Calculated properties

r2SCAN run on RbHf8N9 (space group #164) finished: share of the equilibrium shape on its main form of face = 81 %, elongation of the equilibrium shape = 1
r2SCAN run on Zr16Al4C13S7 (space group P3m1) finished: density = 5.48 g/cm³, energy above competing phases = 35 meV/atom, cohesive energy = 6.83 eV/atom, states at Fermi level = 0.23 per eV per atom
r2SCAN run on TiW4 (space group #87), isolated Cu solute atom finished: heat of solution of Cu = 1.60 eV, heat of solution of Cu at saturation = 1.95 eV, change of volume by one atom of Cu = -2.6 Å³, excess of the heat at saturation over that from the element = 0.35 eV
r2SCAN run on FeSiN2 (space group #9) finished: formation energy = -0.7 eV/atom
r2SCAN run on TiNiZn2 (space group #216) finished: bulk modulus = 148 GPa
r2SCAN run on NaPtAsS2 (space group Pca21) finished: density-of-states mass of the electrons = 1.19 mₑ, density-of-states mass of the holes = 4.96 mₑ, mean hole mass in r2SCAN = 3.29 mₑ, electrons' least distance to the next band, among the states near their edge = 0.28 eV, electron mass in the lightest direction = 0.34 mₑ, electron mass in the heaviest direction = 0.90 mₑ
r2SCAN run on tetragonal BaNi2P4(211) surface, NSP calculation finished: surface energy = 0.7 J/m2
r2SCAN run on Ag5In2O6 (space group #162) finished: density = 7.81 g/cm³, energy above competing phases = 27 meV/atom, cohesive energy = 3.57 eV/atom, states at Fermi level = 0.45 per eV per atom
r2SCAN run on LuCu(010) surface (space group #63) finished: surface energy = 1.1 J/m2
r2SCAN run on Sc2CoRhGe2 (space group P21/m) finished: shear modulus = 69 GPa, Young's modulus = 177 GPa
G0W0@r2SCAN run on CsSc3Te4 (space group #164), start: r²SCAN finished: lifetime of electrons at 2 eV by G0W0 = 1.6 fs, inelastic mean free path of electrons at 2 eV by G0W0 = 0.3 nm, lifetime of holes at 2 eV by G0W0 = 11.5 fs, inelastic mean free path of holes at 2 eV by G0W0 = 3.8 nm, inelastic mean free path of electrons at 5 eV by G0W0 = 0.6 nm
r2SCAN run on PtReN2 (space group #187) finished: volume = 11 Å³/atom